At the r²SCAN+rVV10 level, Sr3PbSe4 [I4/mmm, No. 139] shows a splitting between the top two valence bands at the VBM of 0.88 eV, a minimum CB to CB+1 separation ΔE_min around the CBM of 0.08 eV, a minimum energy spacing between the highest and second-highest valence bands near the band edge of 0.80 eV, an energy of the lowest opposite-spin conduction state above the conduction band minimum of 0.00 eV, a magnitude of the exchange splitting of the valence band edge of 0.00 eV and a larger of the average electron and hole effective masses of 0.29 m0.
According to r2SCAN, Rb2SnO3 [Cmc2_1, No. 36] has a splitting between the top two valence bands at the VBM of 0.21 eV, a minimum CB to CB+1 separation ΔE_min around the CBM of 2.79 eV and a minimum energy spacing between the highest and second-highest valence bands near the band edge of 0.08 eV.
At the r2SCAN level, Rb4V2O7 [P-3m1, No. 164] shows a splitting between the top two valence bands at the VBM of 0.07 eV, a minimum CB to CB+1 separation ΔE_min around the CBM of 0.01 eV, a minimum energy spacing between the highest and second-highest valence bands near the band edge of 0.05 eV, an energy of the lowest opposite-spin conduction state above the conduction band minimum of 0.00 eV and a magnitude of the exchange splitting of the valence band edge of 0.00 eV.
According to r²SCAN+rVV10, MgSc2Te2Br4 [C2/m, No. 12] has a splitting between the top two valence bands at the VBM of 0.63 eV, a minimum CB to CB+1 separation ΔE_min around the CBM of 0.25 eV, a minimum energy spacing between the highest and second-highest valence bands near the band edge of 0.49 eV, a minimum in-plane hole mass m_h* of 0.22 m0 and an in-plane hole effective mass anisotropy (max/min) of 12.0.
According to r2SCAN, Ti2SnO5 [Pmmn, No. 59] has a splitting between the top two valence bands at the VBM of 0.25 eV, a minimum CB to CB+1 separation ΔE_min around the CBM of 0.40 eV and a minimum energy spacing between the highest and second-highest valence bands near the band edge of 0.00 eV.
According to r2SCAN, Ge2Te3Br4 [P-3m1, No. 164] has a splitting between the top two valence bands at the VBM of 0.66 eV, a minimum CB to CB+1 separation ΔE_min around the CBM of 0.03 eV, a minimum energy spacing between the highest and second-highest valence bands near the band edge of 0.31 eV and an average intralayer effective mass of electrons at the r²SCAN level of 0.27 m0.
At the r²SCAN+rVV10 level, MgMnBr5 [P1] shows a splitting between the top two valence bands at the VBM of 0.17 eV, a minimum CB to CB+1 separation ΔE_min around the CBM of 1.75 eV and a minimum energy spacing between the highest and second-highest valence bands near the band edge of 0.01 eV.